Computed values

Within r2SCAN (VASP), the He interstitial at a 1SSF(3,1) on (0001) in hexagonal SiC in P63mc, hexagonal (4H polytype, Zhdanov numbers counted towards the Si face, charge 0, relative to its lowest site in the bulk) (remark: not checked against measurements) is found to have a site energy (0.3 Å from the fault's middle towards the cation face, beside 4 C) of 1.093 eV, a site energy (0.3 Å from the fault's middle towards the anion face, beside 4 Si) of 0.581 eV, a site energy (2.4 Å from the fault's middle towards the cation face, beside 3 Si and 3 C) of -0.009 eV and a site energy (12.9 Å from the fault's middle towards the anion face, beside 4 Si) of 0.595 eV.